- cubic Ga₄FeMn₃Co₈ (space group Pm3̄m): r2SCAN net magnetic moment 1.19 μB/atom
- Pd5Ag2Cu2Sn3 (space group Imm2): HISS calculated band gap 0.00 eV
- cubic Co₆MoTi (space group Fm3̄m): r2SCAN density of states within about 0.2 eV of the Fermi level 0.753 states/eV per atom, shear modulus (Hill average) 153.2 GPa, Young's modulus (Hill average) 385.0 GPa, elastic constant C11 410.9 GPa, elastic constant C12 190.2 GPa, elastic constant C44 190.8 GPa
- ScHfTi2N4 (space group P2/m): PET-OMat-S (machine-learned potential) lowest optical phonon at the zone centre (negative if imaginary) 150.0 cm⁻¹